{"formula": "WFe2", "sg": "Fd-3m", "xc": "optB86b-vdW", "heat of formation [eV atom⁻¹]": -0.04}
{"formula": "LiNaAl2S4", "sg": "I-4", "xc": "r²SCAN", "heat of formation [eV atom⁻¹]": -1.45}
{"formula": "NaAgHgSiSeTe3", "sg": "P1", "xc": "LDA", "remark": "doubtful: it includes the strain energy of another functional's geometry", "heat of formation [eV atom⁻¹]": -0.24}
{"formula": "LiCuZnSnS2Se2", "sg": "P1", "xc": "r²SCAN", "heat of formation [eV atom⁻¹]": -0.76}
{"formula": "IrRu", "sg": "C2/m", "xc": "RPA@r2SCAN", "heat of formation [eV atom⁻¹]": -0.05}
{"formula": "Ru2Cu", "sg": "I4/mmm", "xc": "RPA@r2SCAN", "heat of formation [eV atom⁻¹]": 0.20}
{"formula": "LaPtAsF", "sg": "P4/nmm", "xc": "HSE06", "heat of formation [eV atom⁻¹]": -2.12}
{"formula": "Zr2PtPd", "sg": "Cmmm", "xc": "HSE06", "remark": "doubtful: it includes the strain energy of another functional's geometry", "heat of formation [eV atom⁻¹]": -0.86}
{"formula": "In3Ga2Al2Sb7", "sg": "R3m", "xc": "PET-OMAD-S+D3(BJ) (machine-learned potential)", "heat of formation [eV atom⁻¹]": -0.01}
{"formula": "NaAsS2", "sg": "R-3m", "xc": "r²SCAN", "heat of formation [eV atom⁻¹]": -0.61}
{"formula": "CdHg4S3Te2", "sg": "Cm", "xc": "optB88-vdW", "remark": "doubtful: it includes the strain energy of another functional's geometry", "heat of formation [eV atom⁻¹]": -0.19}
{"formula": "Ca2SiSe2S2", "sg": "Cc", "xc": "PET-OMat-S (machine-learned potential)", "heat of formation [eV atom⁻¹]": -1.42}
{"formula": "CsTl2BiF6", "sg": "R3", "xc": "PBEsol", "heat of formation [eV atom⁻¹]": -2.19}
{"formula": "GaAl2As3", "sg": "Immm", "xc": "LDA", "heat of formation [eV atom⁻¹]": -0.19}
{"formula": "MgHg3S4", "sg": "C2/m", "xc": "PBEsol", "heat of formation [eV atom⁻¹]": -0.41}
{"formula": "MgZnPbSnTe4", "sg": "P2/m", "xc": "r²SCAN", "heat of formation [eV atom⁻¹]": -0.46}
{"formula": "In2GaAsSb2", "sg": "P3m1", "xc": "WC", "remark": "doubtful: it includes the strain energy of another functional's geometry", "heat of formation [eV atom⁻¹]": -0.12}
{"formula": "BaZnGa2Al", "sg": "I-4m2", "xc": "PBEsol", "heat of formation [eV atom⁻¹]": -0.39}
{"formula": "In2CrN3", "sg": "C2/m", "xc": "LDA", "remark": "doubtful: it includes the strain energy of another functional's geometry", "heat of formation [eV atom⁻¹]": -0.22}
{"formula": "Mg2CuZnO4", "sg": "Pmm2", "xc": "rVV10", "heat of formation [eV atom⁻¹]": -1.88}
{"formula": "ZrAgIn2", "sg": "P4/mmm", "xc": "r²SCAN", "heat of formation [eV atom⁻¹]": -0.32}
{"formula": "Zn2ScPd3", "sg": "P4/mmm", "xc": "optB88-vdW", "remark": "doubtful: it includes the strain energy of another functional's geometry", "heat of formation [eV atom⁻¹]": -0.69}
{"formula": "RaSrSeTe", "sg": "R3m", "xc": "SCAN+rVV10", "heat of formation [eV atom⁻¹]": -2.07}
{"formula": "KBiF4", "sg": "I4_1/amd", "xc": "SevenNet-l3i5 (machine-learned potential)", "heat of formation [eV atom⁻¹]": -2.65}
{"formula": "TaWInC", "sg": "P-6m2", "xc": "rev-vdW-DF2", "heat of formation [eV atom⁻¹]": -0.13}
{"formula": "CuSc2AsS2", "sg": "I-4m2", "xc": "PET-OMAD-S (machine-learned potential)", "heat of formation [eV atom⁻¹]": -1.07}
{"formula": "Mg4TeS3", "sg": "Cm", "xc": "SCAN+rVV10", "heat of formation [eV atom⁻¹]": -1.47}
{"formula": "AuBiTe2", "sg": "R-3m", "xc": "HSE06", "heat of formation [eV atom⁻¹]": -0.08}
{"formula": "MgZnS2", "sg": "I-42d", "xc": "WC", "remark": "doubtful: it includes the strain energy of another functional's geometry", "heat of formation [eV atom⁻¹]": -1.13}
{"formula": "CsYS2", "sg": "R-3m", "xc": "RPA@r2SCAN", "heat of formation [eV atom⁻¹]": -2.25}
{"formula": "LuCu2", "sg": "Fd-3m", "xc": "r²SCAN", "heat of formation [eV atom⁻¹]": -0.21}
{"formula": "LiAgAl2Te3Se", "sg": "Cm", "xc": "LDA", "remark": "doubtful: it includes the strain energy of another functional's geometry", "heat of formation [eV atom⁻¹]": -0.53}